Simulation summary

Compound  Theory  P-type doping limit above G0W0's valence-band top [eV]  N-type doping limit below G0W0's conduction-band bottom [eV]
LiNbO3-type zinc metastannate  r2SCAN for the defects, against the other code's G0W0 band edges  2.23  -0.80